V_O in a-Ga₂O₃, 180-atom cell, configuration 7; HSE06 (relaxed in HSE06) (remark: a learned potential made the glass; not checked against measurements; corrected for the glass's own relaxation); effective long-range hopping barrier with the deepest site as energy zero, charge +2: 1.63 eV